## cyclo[C(CHC)CHCHCHCHCH]* + * → cyclo[C(CHC)CHCCHCHCH]* + H* over Ru(10-11)
rev-vdW-DF2 results
remark: not checked against measurements
reaction energy at infinite separation of the adsorbed species: 0.23 eV

## Sr3Al2Ge2 (space group Immm), r2SCAN structure, axes a < b < c
LAK + Boltzmann transport with a constant relaxation time results
remark: the same calculation in r2SCAN missed its lab check on Hall coefficients for a constant mean free path; so anisotropic that a polycrystal's value can lie far from the mean
low-field ordinary Hall constant at 295 K for a field applied along the a direction (positive if hole-like): 10.1 ×10⁻¹⁰ m³/C
ordinary Hall coefficient R0 at 295 K in a weak field parallel to b (negative for electron-like carriers): 2.31 ×10⁻¹⁰ m³/C
low-field ordinary Hall coefficient RH at 295 K for B ∥ c: 5.97 ×10⁻¹⁰ m³/C
direction-averaged ordinary low-field Hall coefficient RH at 295 K (negative for electrons): 6.13 ×10⁻¹⁰ m³/C

## (010)-oriented 180° domain boundary in polar orthorhombic ZrO2, space group Pca2_1, with the tetragonal pattern reversed and the polar layers shifted by half a cell, strained across the polar axis by -3% along a and 0% along b
r2SCAN+rVV10 results
mean Zr bond length inside a domain: 2.146 Å
average length of the bonds formed by Zr at the domain boundary: 2.173 Å

## methyl-functionalized amorphous SiO2 (model of SiOCH) with 2.8 Si-CH3/nm² and 1.4 OH/nm², reaction O-H* + Ru(acac)3 → O-Ru(acac)2* + Hacac (Ru(acac)3 = tris(acetylacetonato)ruthenium) at a full inhibitor layer of acetic acid (bound by AcOH + OH* → C2H3O2* + H2O; 0.7 per nm²), 1.45 nm² supercell, gas pressure 10 Pa
transition-state theory on r2SCAN+rVV10 results
remark: not checked against measurements; one patch of a glass that a learned potential made; the slab may have a lower form; with estimated vibrations
log10(k_rev/s⁻¹) at 250 °C: 2.1
Ea,des of the gaseous product at 250 °C (Arrhenius): 1.24 eV
log10 of the pre-exponential factor for product desorption in s⁻¹ at 250 °C: 17.8
log10 k_des (k_des in s⁻¹) for the gaseous product at 250 °C: 5.9
log10 γ (γ = reaction probability per collision) at 250 °C: -22.5